Computed values

Formula & Symmetry & System & Functional & Remark & Result \\
\hline
wurtzite GaN & P63mc & Pd on Ga's site, neutral, 3 unpaired electrons, averaged over directions & HSE06 (partly with r2SCAN force constants) + T-matrix and Boltzmann transport & the same calculation in r2SCAN missed its lab check; leaves out scattering by the defect's spin or reorientation & threshold defect concentration (lowering the lattice thermal conductivity at 300 K by 10%) 7.4e+18 cm⁻³; threshold defect concentration (lowering the lattice thermal conductivity at 300 K by 50%) 1.3e+20 cm⁻³ \\
zinc-blende GaAs & F-43m & W on Ga's site, neutral, 1 unpaired electron & r2SCAN + T-matrix and Boltzmann transport & this method missed its lab check; leaves out scattering by the defect's spin or reorientation; rough, as the forces aren't linear in the displacement; the force constants are rough; sensitive to a small gap between the defect's levels & threshold defect concentration (lowering the lattice thermal conductivity at 300 K by 10%) 1.1e+19 cm⁻³; threshold defect concentration (lowering the lattice thermal conductivity at 300 K by 50%) 1.7e+20 cm⁻³ \\
alpha-Al2O3 & R-3c & Se on O's site, charge +4, Se relaxed off the site, like an interstitial beside a vacancy, no free-carrier scattering, averaged over directions & PBEsol (partly with r2SCAN force constants) + T-matrix and Boltzmann transport & the same calculation in r2SCAN missed its lab check on dopants that give free carriers; the defect's scattering is probably a little low & threshold defect concentration (lowering the lattice thermal conductivity at 300 K by 10%) 1.1e+19 cm⁻³; threshold defect concentration (lowering the lattice thermal conductivity at 300 K by 50%) 1.7e+20 cm⁻³ \\
ZnInGaO$_{4}$ & No. 160 & Re substituting for In ($\mathrm{Re_{In}}$), ordered structure, charge state +1, 3 unpaired electrons, phonon-carrier scattering neglected, directionally averaged & PBEsol (partly with r2SCAN force constants) + T-matrix and Boltzmann transport & the same calculation in r2SCAN missed its lab check on dopants that give free carriers; the defect's scattering is probably a little low; leaves out scattering by the defect's spin or reorientation; the real, disordered material conducts heat much less well & threshold defect concentration (lowering the lattice thermal conductivity at 300 K by 10%) 1.6e+20 cm⁻³ \\
c-BP & - & N at an interstitial site ($\mathrm{N_{i}}$), q = -1, without phonon-carrier scattering & r2SCAN + T-matrix and Boltzmann transport & this method missed its lab check on dopants that give free carriers; may not be converged in the phonon mesh; rough, as an atom is too loosely held to be harmonic & threshold defect concentration (lowering the lattice thermal conductivity at 300 K by 10%) 7e+18 cm⁻³; threshold defect concentration (lowering the lattice thermal conductivity at 300 K by 50%) 1.2e+20 cm⁻³ \\